First-principles data

Tin-site antimony in lead cadmium tin telluride (PbCdSn$_{2}$Te$_{4}$) (space group No. 2) (substituted fraction x = 1/8) was studied in DFT (r2SCAN), where its calculated E$_{gap}$ (HOMO-LUMO) equals 0.000 eV.
Tin-site gallium in SnPtS$_{2}$Se$_{2}$ (space group No. 5) (with 25% gallium) was studied in optB88-vdW, where its calculated E$_{gap}$ (HOMO-LUMO) equals 0.000 eV.